DFT results

Task: estimate the r2SCAN with independent particles and HSE06's gap, at 589 nm result for Be3Al2Si6O18 [P6/mcc] (on the r2SCAN structure).
Answer: refractive index 1.54 and birefringence 0.00275
Experiment gives it a refractive index of 1.575 (beryl, single crystal, at 589 nm, mean index, emerald variety) and a size of the birefringence of 0.006 (beryl, single crystal, at 589 nm).